DFT results

formula; method; remark; relative energy (bulk P63mc wurtzite taken as zero) [meV per cation]
bulk zinc blende (F-43m) AlN; one-shot HSE06 on r2SCAN+rVV10 orbitals and geometries; not checked against measurements; 51.4